Simulation summary

O vacancy with 2 N in place of 2 O beside it near the interface of amorphous HfO2 on amorphous In2O3, 1.3 Å into the amorphous In2O3 from interface 1 by DFT (r2SCAN) (remark: one site in one model; a metastable level in HSE06; the glass itself may hold the carrier; a nearby site is lower; a lower state of another sort isn't counted; the same calculation in HSE06 missed its lab check) -> Et − Ev (+4/+3), a-In2O3 0.87 eV